First-principles data

| Crystal | Space group | Method | Volume [Å³ per atom] |
|---|---|---|---|
| ordered Mg0.75Zn0.25O | P3m1 | mBEEF | 11.9 |